Computed values

formula & case & functional & remark & result \\
\hline
chlorinated (-111) surface of monoclinic HfO2 with terminal and bridging Cl coverages of 2.3 and 6.9 nm⁻², respectively & reaction Mo(CO)6 → Mo(CO)5* + CO, 1.31 nm² surface unit cell & rev-vdW-DF2//r²SCAN+rVV10 & not checked against measurements; includes the strain of a crowded layer & reaction energy from the separated reactants to the adsorbed products 0.66 eV; E(separated products) − E(separated reactants) 0.82 eV; byproduct desorption energy, E_des 0.16 eV \\
bare TiN(100) & reaction RuCpEt(CO)2 → Ru(C5H5)Et(CO)* + CO* (RuCpEt(CO)2 = dicarbonyl(cyclopentadienyl)(ethyl)ruthenium) at a full inhibitor layer of butanethiol (bound by BuSH → C4H9S* + ½ H2; 5.6 per nm²), less one molecule per cell,, 1.78 nm² cell & rev-vdW-DF2//r²SCAN+rVV10 & not checked against measurements; the inhibitors move aside, over an unknown barrier; the reference layer relaxed to a lower form & reaction energy from the separated reactants to the adsorbed products 1.98 eV \\
amorphous SiO2 with 4.1 Si-CH3 per nm² & reaction Hf(NEtMe)4 → Hf(NEtMe)3* + NEtMe* (opening one of the surface's Si-O bonds; Hf(NEtMe)4 = tetrakis(ethylmethylamido)hafnium), 1.45 nm² cell & rev-vdW-DF2//r²SCAN+rVV10 & not checked against measurements; may include the release of crowding strain; one patch of a glass that a learned potential made; the slab may have a lower form & energy change from isolated reactants to adsorbed products, surface annealed -0.38 eV \\